Calculated properties

crystal	symmetry	theory	remark	result
GaSi$_6$P	R3m	hybrid DFT (HSE06)	-	calculated min. direct gap 0.56 eV; calculated energy gap including spin-orbit interaction 0.53 eV
V$_2$Mg$_3$O$_5$	C2/m	r²SCAN+U	-	modulus of rigidity (G) 123 GPa; Young's modulus 298 GPa
Nb$_3$ZrC$_4$(01-18) surface	R-3m	DFT (r2SCAN)	on (01−18), next to C and Zr	H$_2$ dissociation barrier relative to the adsorbed molecule at the r2SCAN level 0.63 eV; H$_2$ dissociation barrier starting from the gas-phase molecule at the r2SCAN level 0.47 eV; final-state energy for H$_2$ dissociation onto adjacent sites (r2SCAN) 0.27 eV; E$_{TS}$ for H$_2$ dissociation in r2SCAN 0.47 eV
AuRbSe(110) surface	Cmcm	r²SCAN+rVV10	perhaps lowered by a distortion	surface energy per unit area 0.27 J m⁻²